Relaxed structures from a DFT study of interstitial H near the interface of HfO2 on Si(001)

They can include metastable forms and reference structures, such as a clean host or a free molecule. Learned potentials proposed many of the starting structures, and made any amorphous part.

A periodic cell (H5Hf39O90Si104, charge -1), relaxed in r2SCAN:
238
Lattice="10.8885 0 0 0 10.8885 0 -0.3885 -0.5417 31.6355" pbc="T T T"
O 1.103 9.034 0.098
H 2.634 0.295 0.32
O 1.179 4.128 0.26
Si 7.626 8.365 0.38
Si 0.146 10.351 0.359
Si 5.337 10.685 0.428
Si 2.425 3.09 0.495
Si 7.436 3.161 0.747
Si 5.822 4.952 0.723
Si 10.85 5.148 0.676
Si 2.332 8.113 0.664
Si 1.599 1.05 1.303
Si 9.293 9.473 1.704
Si 6.514 1.313 1.838
Si 3.896 9.436 1.816
Si 3.958 4.101 1.934
Si 6.694 6.767 1.891
Si 9.315 3.956 1.959
Si 1.128 6.68 2.016
Si 2.574 -0.044 3.148
Si 7.993 -0.024 3.125
Si 10.794 2.476 3.05
Si 5.25 8.077 3.194
Si 10.606 8.129 3.195
Si 5.199 2.64 3.276
Si 2.558 5.382 3.321
Si 8.049 5.438 3.279
Si 9.353 1.336 4.516
Si 1.118 3.946 4.512
Si 1.13 9.521 4.5
Si 6.625 9.491 4.504
Si 3.85 1.291 4.612
Si 6.61 4.048 4.568
Si 3.889 6.781 4.625
Si 9.362 6.782 4.65
Si 5.267 -0.058 5.91
Si 10.664 -0.037 5.902
Si 2.49 2.67 5.937
Si 7.981 2.668 5.904
Si 10.747 5.377 5.919
Si 2.492 8.162 5.907
Si 7.958 8.153 5.929
Si 5.248 5.396 5.951
Si 1.14 1.307 7.282
Si 6.614 1.318 7.284
Si 3.872 4.029 7.3
Si 9.345 4.039 7.258
Si 1.179 6.764 7.297
Si 6.614 6.779 7.284
Si 3.885 9.489 7.266
Si 9.328 9.493 7.297
Si 2.529 -0.037 8.618
Si 10.692 2.689 8.637
Si 7.996 5.416 8.609
Si 5.234 8.123 8.635
Si 7.97 -0.037 8.665
Si 5.248 2.67 8.654
Si 2.537 5.408 8.674
Si 10.689 8.123 8.652
Si 3.862 1.312 10.008
Si 9.343 1.342 10.007
Si 1.159 4.036 10.027
Si 6.636 4.071 9.968
Si 9.335 6.748 10.017
Si 3.915 6.765 10.031
Si 1.19 9.491 9.986
Si 6.581 9.482 10.013
Si 10.74 -0.013 11.336
Si 7.999 2.744 11.34
Si 5.209 -0.043 11.377
Si 2.523 2.671 11.393
Si 5.289 5.39 11.374
Si 10.704 5.404 11.4
Si 2.545 8.143 11.362
Si 7.928 8.083 11.356
Si 6.566 1.422 12.624
Si 9.337 9.489 12.585
Si 3.92 4.028 12.724
Si 1.225 6.765 12.724
Si 1.176 1.32 12.793
Si 9.348 4.055 12.79
Si 6.607 6.724 12.804
Si 3.866 9.479 12.787
Si 7.975 0.043 13.809
Si 10.675 8.146 13.959
Si 5.258 2.694 14.132
Si 2.633 5.412 14.096
Si 5.206 8.082 14.143
Si 2.53 -0.033 14.193
Si -0.14 2.725 14.168
Si 7.984 5.369 14.205
Si 6.672 9.592 15.154
Si 9.229 1.319 15.304
Si 9.457 6.765 15.415
Si 1.107 9.419 15.433
Si 1.3 4.091 15.518
Si 3.952 1.302 15.566
Si 6.583 4.024 15.608
Si 3.91 6.723 15.642
Si 8.106 8.346 16.438
Si 10.318 -0.284 16.565
Si 0.328 5.865 16.723
Si 1.972 7.619 16.665
Si 5.547 -0.012 16.751
Si 7.674 2.296 16.789
Si 2.904 2.965 16.891
Si 5.135 5.207 17.11
O 9.17 9.49 17.206
O 6.629 1.11 17.333
O 6.971 7.65 17.331
O 4.024 4.018 17.576
O 10.579 0.432 18.027
H 8.373 2.843 17.978
O 5.001 9.896 17.967
H 2.153 8.048 18.07
O -0.023 5.42 18.236
O 2.336 2.327 18.284
O 5.722 5.763 18.538
Hf 5.971 8.009 19.036
Hf 9.216 10.248 19.317
O 7.71 8.993 19.401
Hf 0.988 1.413 19.468
O 1.675 10.313 19.545
O 3.909 7.911 19.583
Hf 3.681 10.023 19.713
O 10.565 2.853 19.788
O 8.572 6.159 19.847
O 8.078 0.922 19.891
O 4.33 1.086 19.928
O 5.974 3.033 20.045
Hf 10.111 4.873 19.984
Hf 3.937 3.192 20.213
O 10.111 8.762 20.306
O 2.483 4.583 20.485
Hf 6.831 4.971 20.459
O 5.493 9.753 20.63
O 8.503 3.792 20.678
O 6.516 7.141 20.748
O 10.482 0.393 20.787
Hf 6.243 0.925 20.785
O 2.084 1.992 21.07
O 4.816 5.084 21.063
Hf 3.344 6.647 21.147
Hf 8.38 7.87 21.176
Hf 9.211 2.023 21.399
O 0.353 5.303 21.549
Hf 0.862 9.604 21.484
O 1.528 7.67 21.576
O 2.955 10.09 21.64
O 7.649 9.911 21.871
O 7.31 1.958 22.206
O 4.038 2.911 22.243
Hf 1.67 3.839 22.293
O 4.428 7.7 22.339
O 9.147 6.375 22.416
O 6.904 4.954 22.51
O -0.217 2.856 22.561
O 5.237 0.492 22.651
Hf 3.192 0.887 22.758
Hf 5.711 9.148 22.765
O 3.036 5.471 22.936
O 10.208 8.765 22.854
Hf 0.172 6.795 23.005
Hf 5.01 4.567 23.234
O 7.429 7.989 23.242
O 1.091 -0.196 23.254
O 9.245 0.797 23.39
O 2.047 2.296 23.692
Hf 8.64 9.787 23.715
Hf 7.852 6.034 24.025
Hf 0.217 1.517 24.101
Hf 6.794 1.513 24.125
O 0.877 5.077 24.069
O 1.65 7.776 24.342
O 5.928 3.255 24.423
O 6.716 10.384 24.402
O 3.31 -0.207 24.515
O 5.747 6.03 24.515
O 9.95 6.69 24.84
O 4.987 8.642 24.765
Hf 2.627 6.043 24.964
O 3.677 4.302 25.098
O 8.567 4.451 25.224
Hf 1.671 9.612 25.294
O 0.266 2.901 25.548
O 5.18 1.338 25.645
O 8.891 9.654 25.702
O 0.733 0.434 25.799
O 8.024 1.561 25.764
Hf 10.542 4.848 25.786
O 7.672 7.083 25.836
Hf 4.762 10.299 25.949
Hf 5.7 7.297 26.104
Hf 4.443 3.045 26.389
O 3.683 6.897 26.484
O 1.435 5.723 26.562
Hf 9.425 7.805 26.579
O 0.37 8.73 26.736
O 3.042 9.545 26.824
Hf 7.845 3.327 26.883
O 5.995 4.243 26.888
O 6.24 9.232 27.054
Hf 8.036 -0.106 27.321
O 2.553 2.733 27.318
Hf 0.518 1.87 27.373
O 9.82 3.436 27.378
O 9.908 6.035 27.521
O 9.841 0.546 27.864
O 4.509 0.345 27.981
O 7.135 1.729 28.027
Hf 2.396 6.755 28.142
O 6.151 6.774 28.112
O 8.913 8.942 28.203
O 1.452 0.276 28.558
O 4.78 2.992 28.721
O 3.728 5.35 28.665
Hf -0.045 9.759 28.68
O 7.858 4.356 28.758
Hf 5.898 4.928 28.893
Hf 3.138 10.003 28.91
Hf 10.155 4.68 29.046
O 1.66 8.527 29.026
O 0.589 3.032 29.089
Hf 2.563 3.684 29.125
O 6.957 -0.417 29.188
O 1.246 5.437 29.179
O 4.351 8.432 29.203
Hf 6.35 8.51 29.202
Hf 5.675 1.206 29.295
O 7.474 7.348 30.479
O 10.195 10.188 30.49
O 4.477 -0.039 30.619
O 2.855 2.534 30.712
O 5.368 4.849 30.796
H 7.235 2.279 30.891
O 9.788 5.124 30.933
H 2.631 6.882 31.168
O 6.08 9.007 31.544

A periodic cell (H5Hf39O90Si104, charge +1), relaxed in r2SCAN:
238
Lattice="10.8885 0 0 0 10.8885 0 -0.3885 -0.5417 31.6355" pbc="T T T"
O 1.288 9.262 0.152
O 1.142 4.008 0.36
Si 7.601 8.366 0.367
Si 0.096 10.356 0.375
Si 5.35 10.718 0.415
Si 2.583 3.309 0.468
Si 7.444 3.151 0.72
Si 5.864 4.97 0.687
Si 10.863 5.147 0.668
Si 2.391 8.169 0.677
H 2.13 1.787 0.922
Si 9.287 9.412 1.71
Si 6.536 1.317 1.84
Si 1.034 1.072 1.878
Si 9.275 4.012 1.926
Si 6.686 6.782 1.893
Si 3.912 9.481 1.858
Si 4.048 4.158 1.998
Si 1.147 6.704 1.974
Si 8.004 -0.044 3.114
Si 10.682 2.619 3.192
Si 5.265 8.109 3.222
Si 10.617 8.098 3.206
Si 5.223 2.611 3.3
Si 2.578 5.433 3.312
Si 8.029 5.449 3.304
Si 2.549 10.802 3.255
Si 6.656 9.489 4.53
Si 3.863 1.287 4.649
Si 9.335 1.265 4.567
Si 1.198 3.989 4.562
Si 6.617 4.036 4.59
Si 3.916 6.794 4.647
Si 1.128 9.445 4.571
Si 9.37 6.767 4.668
Si 5.288 -0.072 5.932
Si 10.69 -0.07 5.946
Si 7.992 2.662 5.927
Si 10.749 5.371 5.947
Si 2.522 2.663 5.981
Si 5.265 5.392 5.97
Si 2.513 8.124 5.963
Si 7.979 8.143 5.952
Si 1.155 1.299 7.308
Si 6.631 1.302 7.306
Si 3.898 4.032 7.331
Si 9.361 4.022 7.284
Si 1.194 6.735 7.336
Si 6.63 6.772 7.303
Si 3.905 9.478 7.292
Si 9.338 9.475 7.333
Si 2.548 -0.047 8.637
Si 8.011 5.406 8.625
Si 7.982 -0.051 8.692
Si 5.272 2.663 8.673
Si 10.706 2.675 8.662
Si 2.553 5.389 8.71
Si 5.252 8.111 8.657
Si 10.704 8.105 8.678
Si 3.881 1.301 10.022
Si 9.357 1.328 10.028
Si 6.656 4.062 9.986
Si 9.348 6.733 10.037
Si 1.209 9.478 10
Si 6.595 9.468 10.035
Si 1.173 4.017 10.052
Si 3.932 6.755 10.052
Si -0.132 -0.027 11.348
Si 5.223 -0.055 11.391
Si 2.541 2.655 11.409
Si 8.016 2.733 11.355
Si 5.305 5.379 11.388
Si 10.719 5.39 11.416
Si 2.561 8.132 11.377
Si 7.941 8.068 11.372
Si 6.578 1.412 12.632
Si 9.352 9.476 12.592
Si 3.936 4.016 12.734
Si 1.24 6.752 12.734
Si 1.192 1.304 12.804
Si 9.363 4.042 12.804
Si 6.621 6.71 12.818
Si 3.88 9.468 12.8
Si 7.988 0.032 13.81
Si 10.69 8.134 13.963
Si 5.272 2.682 14.14
Si 2.649 5.401 14.102
Si 2.544 -0.045 14.202
Si -0.125 2.711 14.175
Si 7.996 5.355 14.213
Si 5.219 8.07 14.15
Si 6.685 9.582 15.152
Si 9.239 1.308 15.303
Si 9.47 6.753 15.414
Si 1.122 9.405 15.435
Si 1.314 4.079 15.52
Si 3.965 1.292 15.57
Si 6.597 4.009 15.613
Si 3.923 6.712 15.647
Si 8.117 8.332 16.433
Si 10.329 10.591 16.555
Si 5.559 -0.024 16.749
Si 0.341 5.855 16.714
Si 1.983 7.606 16.666
Si 7.687 2.281 16.793
Si 2.918 2.955 16.893
Si 5.149 5.195 17.108
O 9.181 9.477 17.196
O 6.642 1.095 17.334
O 6.977 7.638 17.32
O 4.038 4.008 17.582
O 10.586 0.426 18.014
H 8.391 2.827 17.979
O 5.006 9.882 17.958
H 2.156 8.034 18.072
O -0.012 5.406 18.224
O 2.359 2.322 18.294
O 5.739 5.752 18.533
Hf 5.977 8 19.024
Hf 9.222 10.235 19.299
O 7.717 8.982 19.39
Hf 0.989 1.396 19.452
O 1.673 10.295 19.528
O 3.912 7.894 19.561
Hf 3.677 10.002 19.692
O 10.571 2.839 19.778
O 8.574 6.152 19.827
O 8.082 0.907 19.876
O 4.324 1.065 19.921
O 5.972 3.015 20.012
Hf 10.11 4.859 19.961
Hf 3.936 3.173 20.165
O 10.12 8.745 20.279
Hf 6.83 4.96 20.428
O 2.483 4.562 20.46
O 8.5 3.778 20.644
O 5.492 9.736 20.61
O 6.52 7.136 20.744
O 10.485 0.379 20.777
Hf 6.242 0.916 20.758
O 4.817 5.066 21.034
O 2.083 1.97 21.058
Hf 3.337 6.623 21.111
Hf 8.393 7.851 21.152
Hf 9.208 2.014 21.37
O 0.356 5.28 21.528
Hf 0.859 9.583 21.459
O 1.523 7.65 21.554
O 2.948 10.077 21.625
O 7.645 9.894 21.862
O 7.305 1.957 22.175
O 4.047 2.89 22.212
Hf 1.67 3.812 22.261
O 4.418 7.676 22.312
O 9.146 6.343 22.394
O -0.219 2.833 22.546
O 6.905 4.928 22.485
O 5.251 0.476 22.634
Hf 3.21 0.88 22.719
Hf 5.715 9.111 22.718
O 10.187 8.734 22.821
O 3.037 5.45 22.902
Hf 0.168 6.773 22.972
Hf 5.01 4.539 23.189
O 7.431 7.965 23.231
O 1.067 -0.251 23.264
O 9.22 0.785 23.385
O 2.049 2.263 23.668
Hf 8.635 9.762 23.693
O 0.878 5.057 24.042
Hf 7.848 6.012 23.992
Hf 0.214 1.491 24.07
Hf 6.806 1.49 24.085
O 1.64 7.755 24.321
O 5.93 3.233 24.413
O 6.706 10.364 24.404
O 3.311 -0.233 24.484
O 5.745 6 24.487
O 4.992 8.603 24.728
O 9.952 6.672 24.822
Hf 2.629 6.025 24.912
O 3.675 4.281 25.047
O 8.568 4.426 25.2
Hf 1.669 9.602 25.235
O 0.254 2.875 25.52
O 5.188 1.311 25.597
Hf 10.542 4.825 25.742
O 8.893 9.634 25.69
O 0.74 0.417 25.789
O 8.025 1.535 25.757
O 7.674 7.051 25.823
Hf 4.795 10.271 25.877
Hf 5.698 7.262 26.062
Hf 4.464 3.027 26.309
O 3.678 6.87 26.448
O 1.436 5.684 26.524
Hf 9.425 7.786 26.55
O 0.373 8.72 26.737
Hf 7.848 3.305 26.845
O 3.063 9.497 26.778
O 5.999 4.226 26.863
O 6.255 9.213 27.032
O 2.558 2.711 27.25
Hf 8.035 -0.116 27.288
Hf 0.518 1.846 27.333
O 9.82 3.402 27.361
O 9.921 6.012 27.497
O 4.516 0.331 27.93
O 9.846 0.519 27.855
O 7.129 1.722 28.012
Hf 2.359 6.729 28.071
O 6.147 6.752 28.084
O 8.915 8.918 28.201
O 1.457 0.249 28.554
O 3.722 5.354 28.62
O 4.766 2.984 28.695
O 7.861 4.346 28.741
Hf -0.049 9.74 28.658
Hf 5.899 4.91 28.847
Hf 3.14 9.953 28.786
Hf 2.582 3.684 29.018
Hf 10.153 4.65 28.999
O 1.662 8.492 29.006
O 0.614 3.013 29.063
Hf 6.382 8.497 29.139
O 6.947 -0.424 29.18
Hf 5.656 1.188 29.244
O 1.251 5.411 29.151
O 4.405 8.468 29.233
O 7.473 7.354 30.481
O 10.213 10.226 30.513
O 4.429 0.008 30.653
O 2.903 2.611 30.692
O 5.361 4.848 30.773
H 7.292 2.269 30.885
O 9.831 5.083 30.914
H 2.666 6.951 31.165
O 6.075 9.022 31.59

A periodic cell (H5Hf39O90Si104, net moment 1 μB), relaxed in r2SCAN:
238
Lattice="10.8885 0 0 0 10.8885 0 -0.3885 -0.5417 31.6355" pbc="T T T"
O 1.345 9.328 0.144
O 1.221 4.15 0.237
Si 7.679 8.355 0.399
Si 0.174 10.45 0.423
Si 5.394 10.672 0.427
Si 2.392 3.031 0.543
Si 7.458 3.158 0.726
Si 5.845 4.956 0.718
Si -0.006 5.17 0.65
Si 2.405 8.196 0.689
Si 1.237 1.288 1.7
Si 9.346 9.452 1.717
Si 6.557 1.31 1.835
Si 9.323 3.999 1.922
Si 3.986 4.072 1.9
Si 6.715 6.77 1.897
Si 3.952 9.471 1.874
Si 1.153 6.724 1.97
Si 8.03 -0.039 3.12
Si 2.576 -0.011 3.179
Si 10.732 2.58 3.161
Si 5.301 8.098 3.232
Si 10.65 8.126 3.216
Si 5.231 2.632 3.271
Si 2.603 5.41 3.262
Si 8.072 5.446 3.296
Si 1.208 3.993 4.537
Si 1.179 9.5 4.53
Si 6.681 9.493 4.535
Si 3.893 1.296 4.632
Si 9.367 1.278 4.559
Si 6.642 4.038 4.572
Si 3.928 6.773 4.623
Si 9.399 6.779 4.666
Si 5.307 -0.062 5.924
Si 10.717 -0.06 5.933
Si 8.018 2.666 5.913
Si 10.776 5.377 5.935
Si 2.54 8.14 5.923
Si 2.542 2.672 5.958
Si 5.287 5.392 5.955
Si 8.004 8.146 5.952
Si 1.179 1.31 7.3
Si 6.656 1.309 7.298
Si 3.919 4.034 7.321
Si 9.384 4.029 7.274
Si 1.221 6.752 7.315
Si 6.649 6.774 7.298
Si 3.928 9.477 7.28
Si 9.368 9.482 7.326
Si 2.568 -0.046 8.622
Si 8.033 5.41 8.617
Si 5.272 8.114 8.648
Si 8.006 -0.044 8.68
Si 5.292 2.666 8.662
Si 10.726 2.681 8.653
Si 2.576 5.401 8.691
Si 10.729 8.108 8.667
Si 3.9 1.302 10.013
Si 9.375 1.334 10.023
Si 1.194 4.029 10.04
Si 6.675 4.066 9.98
Si 9.372 6.737 10.031
Si 3.95 6.76 10.047
Si 1.228 9.482 9.996
Si 6.616 9.474 10.027
Si -0.117 -0.024 11.337
Si 8.031 2.735 11.348
Si 5.24 -0.05 11.38
Si 2.558 2.659 11.392
Si 5.322 5.38 11.378
Si 10.741 5.396 11.408
Si 2.578 8.133 11.37
Si 7.963 8.072 11.357
Si 6.59 1.415 12.63
Si 9.368 9.479 12.587
Si 3.955 4.011 12.726
Si 1.265 6.749 12.736
Si 1.208 1.309 12.794
Si 9.383 4.046 12.796
Si 6.642 6.713 12.806
Si 3.898 9.472 12.793
Si 8 0.032 13.793
Si 10.706 8.135 13.941
Si 5.282 2.678 14.131
Si 2.67 5.392 14.089
Si 5.237 8.068 14.136
Si 2.557 -0.04 14.189
Si -0.108 2.713 14.166
Si 8.013 5.358 14.2
Si 6.692 9.59 15.146
Si 9.246 1.31 15.29
Si 9.488 6.761 15.398
Si 1.128 9.41 15.417
Si 1.331 4.083 15.521
Si 3.974 1.292 15.575
Si 6.607 4.009 15.601
Si 3.941 6.706 15.635
Si 8.136 8.341 16.409
Si 10.342 10.598 16.534
Si 2.001 7.612 16.639
Si 5.571 -0.022 16.745
Si 0.357 5.869 16.694
Si 7.693 2.279 16.772
Si 2.933 2.962 16.896
Si 5.162 5.192 17.095
O 9.194 9.486 17.203
O 6.652 1.096 17.344
O 7.022 7.649 17.341
O 4.055 4.008 17.613
O 10.609 0.429 18.011
H 8.398 2.828 17.96
H 2.188 8.053 18.042
O 5.026 9.886 17.985
O -0.011 5.427 18.216
O 2.385 2.34 18.323
O 5.758 5.757 18.531
Hf 5.98 8.008 18.999
Hf 9.232 10.237 19.278
Hf 0.993 1.399 19.44
O 7.703 9.011 19.422
O 3.912 7.896 19.587
O 1.675 10.3 19.555
Hf 3.68 10.002 19.699
O 10.582 2.85 19.788
O 8.089 0.905 19.878
Hf 10.119 4.877 19.939
O 8.587 6.18 19.857
O 4.319 1.069 19.951
O 5.959 3.024 20.026
Hf 3.924 3.178 20.143
O 10.109 8.76 20.298
Hf 6.815 4.978 20.406
O 2.47 4.57 20.481
O 8.494 3.795 20.616
O 6.51 7.145 20.731
O 5.47 9.748 20.654
O 10.486 0.391 20.784
Hf 6.249 0.911 20.761
O 4.805 5.078 21.036
O 2.076 1.978 21.069
Hf 3.344 6.629 21.127
Hf 8.373 7.862 21.153
Hf 9.207 2.036 21.343
O 0.334 5.289 21.539
Hf 0.851 9.597 21.472
O 1.514 7.662 21.584
O 2.939 10.096 21.65
O 7.596 9.939 21.911
O 7.315 1.971 22.162
O 4.037 2.904 22.221
Hf 1.66 3.818 22.262
O 4.411 7.681 22.34
O 9.13 6.369 22.429
O 6.886 4.975 22.474
O -0.228 2.826 22.557
O 5.256 0.516 22.66
Hf 3.216 0.908 22.719
O 10.159 8.749 22.841
Hf 5.679 9.138 22.751
O 3.035 5.44 22.934
Hf 0.156 6.785 22.983
Hf 5.016 4.527 23.201
O 7.391 7.984 23.243
O 1.042 -0.269 23.307
O 9.196 0.788 23.422
O 2.034 2.264 23.678
Hf 8.606 9.767 23.711
Hf 7.804 6.033 23.991
Hf 0.204 1.479 24.062
Hf 6.797 1.505 24.062
O 0.857 5.071 24.055
O 6.04 3.274 24.38
O 1.639 7.752 24.364
O 3.309 -0.225 24.494
O 5.696 6.009 24.519
O 6.656 10.38 24.462
O 9.937 6.693 24.842
O 4.948 8.612 24.779
Hf 2.624 6.003 24.934
O 3.654 4.233 25.102
O 8.528 4.46 25.205
Hf 1.675 9.608 25.261
O 0.207 2.894 25.496
O 5.12 1.384 25.605
Hf 10.496 4.847 25.745
O 8.863 9.639 25.717
O 0.766 0.45 25.841
O 7.998 1.526 25.777
O 7.638 7.068 25.83
Hf 4.797 10.313 25.898
Hf 5.663 7.276 26.101
Hf 4.331 2.998 26.444
O 1.4 5.661 26.533
O 3.648 6.84 26.505
Hf 9.397 7.784 26.543
Hf 7.751 3.319 26.806
O 0.334 8.746 26.753
O 3.052 9.536 26.816
O 5.892 4.196 26.9
O 6.269 9.241 27.054
Hf 7.996 -0.093 27.292
Hf 0.41 1.917 27.287
O 9.744 3.399 27.33
O 2.441 2.713 27.363
O 9.881 6.015 27.506
O 9.862 0.467 27.874
O 4.51 0.328 27.964
O 7.084 1.729 28.014
Hf 2.298 6.649 28.104
O 6.144 6.749 28.119
O 8.891 8.869 28.254
O 7.81 4.343 28.712
O 3.644 5.284 28.687
Hf -0.129 9.674 28.7
O 1.479 0.318 28.814
O 4.694 2.95 28.784
Hf 5.834 4.909 28.881
Hf 3.248 9.84 28.857
Hf 10.034 4.632 29.018
O 1.669 8.489 28.978
O 0.475 2.957 29.09
O 6.976 -0.412 29.196
Hf 2.46 3.623 29.184
O 1.165 5.352 29.169
Hf 6.498 8.483 29.196
Hf 5.651 1.185 29.303
O 4.484 8.425 29.263
H 1.422 0.896 29.598
O 7.579 7.349 30.501
O 10.236 10.228 30.525
O 4.444 -0.072 30.638
O 2.667 2.294 30.688
O 5.377 4.865 30.794
H 7.262 2.284 30.869
O 9.772 5.099 30.914
H 2.655 6.983 31.152
O 6.135 8.995 31.545

A periodic cell (H5Hf39O90Si104, charge -1), relaxed in r2SCAN:
238
Lattice="10.8885 0 0 0 10.8885 0 -0.3885 -0.5417 31.6355" pbc="T T T"
O 1.067 3.829 0.179
O 1.251 9.284 0.218
Si 2.383 2.799 0.254
Si 7.57 8.326 0.353
Si 5.317 10.686 0.435
Si 0.144 10.479 0.476
Si 0.003 4.981 0.611
Si 7.409 3.102 0.737
Si 5.76 4.87 0.694
Si 2.346 8.161 0.68
Si 9.28 9.398 1.664
Si 1.181 1.276 1.823
Si 3.896 3.873 1.806
Si 6.521 1.258 1.857
Si 9.274 3.934 1.928
Si 1.143 6.59 1.909
Si 6.631 6.71 1.853
Si 3.874 9.453 1.876
Si 10.605 8.022 3.135
Si 7.981 10.768 3.112
Si 10.639 2.507 3.218
Si 2.577 5.269 3.2
Si 5.234 8.045 3.202
Si 2.486 10.808 3.221
Si 5.172 2.571 3.267
Si 8.002 5.396 3.263
Si 1.149 3.931 4.528
Si 1.113 9.388 4.51
Si 6.619 9.426 4.518
Si 3.843 1.225 4.63
Si 9.278 1.209 4.579
Si 6.586 3.977 4.553
Si 3.865 6.679 4.568
Si 9.35 6.719 4.622
Si 2.494 2.615 5.945
Si 7.94 2.605 5.92
Si 5.236 5.336 5.93
Si 10.725 5.324 5.916
Si 2.481 8.042 5.898
Si 7.961 8.087 5.924
Si 10.664 10.749 5.91
Si 5.258 10.763 5.921
Si 3.87 9.403 7.248
Si 1.13 1.243 7.271
Si 6.59 1.252 7.303
Si 3.868 3.981 7.303
Si 9.332 3.972 7.252
Si 1.166 6.686 7.309
Si 6.603 6.717 7.269
Si 9.316 9.424 7.31
Si 2.523 -0.104 8.6
Si 10.684 2.627 8.63
Si 7.986 5.357 8.599
Si 5.229 8.062 8.627
Si 7.962 -0.095 8.672
Si 5.235 2.62 8.661
Si 2.528 5.343 8.685
Si 10.683 8.059 8.657
Si 3.848 1.252 9.999
Si 9.336 1.289 10.007
Si 1.149 3.972 10.027
Si 6.629 4.021 9.967
Si 3.908 6.713 10.028
Si 9.322 6.689 10.013
Si 1.184 9.439 9.98
Si 6.569 9.425 10.011
Si 10.738 -0.061 11.331
Si 7.996 2.698 11.337
Si 5.202 -0.09 11.371
Si 2.515 2.614 11.39
Si 5.284 5.344 11.371
Si 10.698 5.353 11.395
Si 7.921 8.032 11.352
Si 2.542 8.099 11.357
Si 6.559 1.38 12.617
Si 9.331 9.445 12.577
Si 3.912 3.982 12.714
Si 1.217 6.724 12.714
Si 1.17 1.272 12.793
Si 9.341 4.013 12.788
Si 6.601 6.681 12.801
Si 3.86 9.438 12.784
Si 7.972 0.005 13.799
Si 10.674 8.112 13.954
Si 5.257 2.66 14.125
Si 2.628 5.376 14.082
Si 5.206 8.048 14.138
Si 2.528 -0.071 14.193
Si -0.142 2.687 14.161
Si 7.981 5.335 14.201
Si 6.669 9.562 15.15
Si 9.225 1.284 15.292
Si 9.451 6.738 15.409
Si 1.103 9.386 15.433
Si 1.293 4.063 15.505
Si 3.949 1.276 15.559
Si 6.577 3.997 15.603
Si 3.904 6.69 15.628
Si 8.108 8.325 16.437
Si 10.316 10.581 16.564
Si 5.547 -0.03 16.742
Si 0.322 5.839 16.709
Si 1.97 7.585 16.657
Si 7.677 2.273 16.775
Si 2.9 2.946 16.875
Si 5.129 5.189 17.104
O 9.169 9.469 17.203
O 6.633 1.088 17.321
O 6.971 7.63 17.328
O 4.018 3.998 17.564
O 10.572 0.423 18.02
H 8.384 2.82 17.959
O 5 9.886 17.96
H 2.158 8.003 18.065
O -0.031 5.409 18.224
O 2.315 2.316 18.258
O 5.705 5.758 18.529
Hf 5.964 8.018 19.023
Hf 9.203 10.263 19.318
O 7.7 9.005 19.384
Hf 0.979 1.426 19.463
O 1.675 10.328 19.542
O 3.908 7.934 19.575
Hf 3.682 10.045 19.713
O 10.555 2.867 19.773
O 8.569 6.174 19.839
O 8.07 0.947 19.881
O 4.331 1.108 19.907
O 5.972 3.053 20.04
Hf 10.106 4.888 19.98
Hf 3.935 3.214 20.209
O 10.105 8.78 20.303
O 2.484 4.607 20.469
Hf 6.829 4.988 20.458
O 5.496 9.78 20.626
O 8.5 3.81 20.673
O 6.511 7.155 20.735
O 10.474 0.41 20.78
Hf 6.237 0.955 20.78
O 2.083 2.017 21.055
O 4.816 5.106 21.06
Hf 3.346 6.675 21.143
Hf 8.373 7.891 21.166
Hf 9.205 2.041 21.391
O 0.355 5.336 21.536
Hf 0.864 9.632 21.479
O 1.533 7.699 21.566
O 2.959 10.116 21.637
O 7.672 9.933 21.849
O 7.304 1.983 22.202
O 4.035 2.938 22.234
Hf 1.67 3.873 22.281
O 4.433 7.729 22.333
O 9.153 6.406 22.409
O -0.22 2.889 22.539
O 6.908 4.975 22.509
O 5.229 0.515 22.646
Hf 3.184 0.915 22.759
Hf 5.717 9.182 22.753
O 3.032 5.504 22.923
O 10.225 8.801 22.854
Hf 0.177 6.832 22.995
O 1.097 -0.147 23.234
Hf 5.006 4.601 23.227
O 7.433 8.019 23.225
O 9.239 0.832 23.383
O 2.045 2.338 23.681
Hf 8.649 9.814 23.709
Hf 7.86 6.07 24.019
Hf 6.81 1.536 24.128
Hf 0.212 1.56 24.085
O 0.878 5.12 24.057
O 1.649 7.824 24.334
O 5.895 3.264 24.416
O 6.741 10.414 24.371
O 3.295 -0.156 24.531
O 5.761 6.068 24.498
O 9.959 6.744 24.837
O 4.996 8.695 24.753
Hf 2.629 6.09 24.958
O 3.694 4.365 25.082
O 8.577 4.492 25.214
Hf 1.653 9.651 25.301
O 0.265 2.951 25.521
O 5.223 1.345 25.664
O 8.896 9.707 25.705
O 0.704 0.473 25.779
O 8.036 1.601 25.768
Hf 10.555 4.904 25.776
O 7.685 7.141 25.819
Hf 4.742 10.328 25.958
Hf 5.713 7.337 26.081
Hf 4.483 3.084 26.347
O 3.688 6.971 26.454
O 1.452 5.77 26.561
Hf 9.437 7.862 26.585
O 0.381 8.775 26.756
O 3.023 9.583 26.834
Hf 7.867 3.375 26.882
O 6.031 4.305 26.853
O 6.234 9.277 27.053
O 2.584 2.759 27.248
Hf 8.041 -0.053 27.325
Hf 0.551 1.927 27.342
O 9.844 3.49 27.365
O 9.909 6.09 27.505
O 9.834 0.615 27.883
O 4.497 0.386 27.997
O 7.134 1.775 28.032
O 6.16 6.828 28.084
Hf 2.426 6.877 28.137
O 8.927 9.007 28.221
O 1.443 0.332 28.505
O 4.803 3.055 28.636
O 3.766 5.475 28.648
O 7.877 4.404 28.736
Hf -0.073 9.841 28.735
Hf 5.922 4.974 28.87
Hf 3.105 10.076 28.915
O 0.648 3.113 29.036
Hf 2.6 3.816 29.038
Hf 10.198 4.732 29.019
O 4.29 8.452 29.148
O 1.626 8.614 29.067
O 6.922 -0.376 29.196
O 1.258 5.555 29.162
Hf 6.294 8.55 29.181
Hf 5.669 1.268 29.287
O 7.418 7.351 30.441
O 4.421 -0.019 30.644
O 10.262 10.309 30.576
O 2.997 2.959 30.711
O 5.432 4.809 30.775
H 7.242 2.204 30.89
O 9.801 5.046 30.921
H 1.895 0.99 31.047
H 2.623 7.012 31.128
O 6.012 8.976 31.539
